Simulation summary

When WV2MoO10 in P-4 (-1% uniaxial strain along [100]) is calculated with PET-OMat-S+D3(BJ) (machine-learned potential), the strain-induced change in total energy is 0.434 meV per atom and the uniaxial tensile stress (negative in compression) is -1.087 GPa.
We ran DFT-PBEsol on monoclinic HfZrGe2O8 in P2 (+1% biaxial strain parallel to (100)) and found that its strain-induced change in total energy is 1.581 meV per atom and its average of the two in-plane principal stresses (tension taken as positive) is 2.076 GPa.
We ran DFT-PBEsol on cubic cesium lead fluoride (-1.5% biaxial strain parallel to (001)) and found that its strain-induced change in total energy is 2.884 meV per atom and its average of the two in-plane principal stresses (tension taken as positive) is -1.843 GPa.
We ran PBE+D3(BJ) on alpha-platinum dioxide in P-3m1 (+3.6% biaxial strain parallel to (0001)) and found that its strain-induced change in total energy is 38.01 meV per atom and its average of the two in-plane principal stresses (tension taken as positive) is 14.15 GPa.
We ran DFT-r2SCAN on orthorhombic AuIn4 in Ccce (-2% biaxial strain parallel to (010)) (remark: doubtful) and found that its strain-induced change in total energy is 3.107 meV per atom.
We ran MACE-MPA-0 (machine-learned potential) on Mn2NiCu in R3m (+3.6% shear strain between [0001] and [11-20]) and found that its strain-induced change in total energy is 2.712 meV per atom and its τ is 2.158 GPa.
When stishovite (SiO2) in P42/mnm (+1.5% uniaxial strain along [110]) is calculated with non-SCC DFTB (tight binding), the strain-induced change in total energy is 3.183 meV per atom and the uniaxial tensile stress (negative in compression) is 8.908 GPa.
We ran DFT (LDA) on orthorhombic MnFe2Pt4Ni5 in Pmm2 (ε_biax = +2% in the (100) plane, all other strains zero) (remark: doubtful) and found that its strain-induced change in total energy is 15.11 meV per atom.
We ran PET-MAD-S 1.6 (machine-learned potential) on orthorhombic Ru4IrCu3Al6 in Amm2 (strained +3% in shear between [001] and [010]) and found that its strain-induced change in total energy is 2.000 meV per atom and its τ is 1.644 GPa.
We ran SevenNet-0 (machine-learned potential) on tetragonal Ni5Au3 in I4/mmm (-2% biaxial strain parallel to (110)) and found that its strain-induced change in total energy is 5.469 meV per atom and its average of the two in-plane principal stresses (tension taken as positive) is -3.363 GPa.
When tetragonal Pb4SnSe5 in I4/mmm (ε_biax = +3% in the (001) plane, all other strains zero) is calculated with DFT-PBEsol, the strain-induced change in total energy is 20.50 meV per atom and the average of the two in-plane principal stresses (tension taken as positive) is 3.624 GPa.
When monoclinic TaNbSe3 in P21/m (under uniaxial strain of +1.5% in the [010] direction) is calculated with PET-OMAD-S (machine-learned potential), the strain-induced change in total energy is 1.237 meV per atom and the uniaxial tensile stress (negative in compression) is 1.393 GPa.
When a 2D form of Hf2ZrS2Se4 (+0.75% in-plane uniaxial strain perpendicular to the shortest lattice vector) is calculated with CHGNet 0.3.0 (machine-learned potential), the strain-induced change in total energy is 0.175 meV per atom and the 2D uniaxial stress σ (positive in tension) is 0.198 N/m.
When monoclinic lutetium pyrosilicate (Lu2Si2O7) in C2/m (under uniaxial strain of -2.4% in the [100] direction) is calculated with DFT-PBEsol, the strain-induced change in total energy is 5.118 meV per atom and the uniaxial tensile stress (negative in compression) is -5.198 GPa.
When TiCo2Be in Fm-3m (+1.5% biaxial strain in the (110) plane) is calculated with PET-OMat-S (machine-learned potential), the strain-induced change in total energy is 5.111 meV per atom and the average of the two in-plane principal stresses (tension taken as positive) is 4.847 GPa.
When a 2D form of HfSeTe (both in-plane lattice constants changed by +3%) is calculated with MACE-MPA-0 (machine-learned potential), the strain-induced change in total energy is 15.00 meV per atom and the mean normal membrane stress (tension positive) is 1.743 N/m.
When monoclinic Sc4N3F3 in C2 (under uniaxial strain of -1% in the [100] direction) is calculated with PET-MAD-S 1.6 (machine-learned potential), the strain-induced change in total energy is 0.463 meV per atom and the uniaxial tensile stress (negative in compression) is -1.120 GPa.
We ran MACE-MPA-0 (machine-learned potential) on rocksalt hafnium carbide in Fm-3m (+3% biaxial strain parallel to (110)) and found that its strain-induced change in total energy is 40.13 meV per atom and its average of the two in-plane principal stresses (tension taken as positive) is 15.82 GPa.
When orthorhombic Ba2ZrTiO6 in Pmm2 (-1% biaxial strain parallel to (001)) is calculated with rigid-ion Morse (force field) (remark: doubtful), the strain-induced change in total energy is 3.102 meV per atom and the average of the two in-plane principal stresses (tension taken as positive) is -3.672 GPa.
We ran DFT-PBEsol on trigonal Ti3GeO8 in P3m1 (+2% biaxial strain parallel to (11-20)) and found that its strain-induced change in total energy is 5.673 meV per atom and its average of the two in-plane principal stresses (tension taken as positive) is 2.059 GPa.
We ran MACE-MPA-0 (machine-learned potential) on rhombohedral TaVCSi in R3m (+1.5% biaxial strain parallel to (0001)) and found that its strain-induced change in total energy is 4.586 meV per atom and its average of the two in-plane principal stresses (tension taken as positive) is 3.749 GPa.
We ran MACE-MPA-0 (machine-learned potential) on tetragonal WMo3 in P4/mmm (+1.5% biaxial strain parallel to (001)) and found that its strain-induced change in total energy is 12.49 meV per atom and its average of the two in-plane principal stresses (tension taken as positive) is 8.236 GPa.
We ran PET-MAD-S 1.6 (machine-learned potential) on monoclinic Ni3Cu3Sn2 in Pm (under uniaxial strain of -1% in the [100] direction) and found that its strain-induced change in total energy is 0.449 meV per atom and its uniaxial tensile stress (negative in compression) is -1.141 GPa.
We ran PET-MAD-S 1.6+D3(BJ) (machine-learned potential) on Al2TeSe in P-6m2 (+4.5% shear strain between [11-20] and [0001]) and found that its strain-induced change in total energy is 1.327 meV per atom and its τ is 0.316 GPa.
We ran rigid-ion Morse (force field) on rhombohedral Mg4Zn3O7 in R-3m (under uniaxial strain of +1.5% in the [1-100] direction) and found that its strain-induced change in total energy is 1.707 meV per atom and its uniaxial tensile stress (negative in compression) is 3.879 GPa.
We ran SevenNet-l3i5 (machine-learned potential) on CrB-type calcium monosilicide (ε = -3% along [010], all other strain components zero) and found that its strain-induced change in total energy is 6.795 meV per atom and its uniaxial tensile stress (negative in compression) is -3.183 GPa.
We ran DFT-PBE on InGaN2 in P3m1 (-1% uniaxial strain along [0001]) and found that its strain-induced change in total energy is 1.106 meV per atom and its uniaxial tensile stress (negative in compression) is -2.417 GPa.
When TiMoCoAl in Pmmm (-1.5% biaxial strain in the (010) plane) is calculated with EAM (force field) (remark: doubtful: it relaxed to a cell whose proportions differ from the given one's by over 8%), the strain-induced change in total energy is 4.843 meV per atom and the average of the two in-plane principal stresses (tension taken as positive) is -3.412 GPa.
When tetragonal BST50 (BaSrTi2O6) in P4/mmm (+0.75% biaxial strain parallel to (001)) is calculated with PET-OMat-S (machine-learned potential), the strain-induced change in total energy is 1.408 meV per atom and the average of the two in-plane principal stresses (tension taken as positive) is 2.334 GPa.
When monoclinic CrMnB8 in C2/m (under uniaxial strain of +1.2% in the [100] direction) is calculated with MACE-MPA-0 (machine-learned potential), the strain-induced change in total energy is 1.662 meV per atom and the uniaxial tensile stress (negative in compression) is 5.930 GPa.
When monoclinic Li2N2S3O3 in C2 (under uniaxial strain of +2% in the [100] direction) is calculated with DFT (LDA), the strain-induced change in total energy is 0.992 meV per atom and the uniaxial tensile stress (negative in compression) is 1.235 GPa.
We ran PET-OMat-S+D3(BJ) (machine-learned potential) on B1 sodium bromide (-1.2% biaxial strain parallel to (001)) and found that its strain-induced change in total energy is 1.418 meV per atom and its average of the two in-plane principal stresses (tension taken as positive) is -0.777 GPa.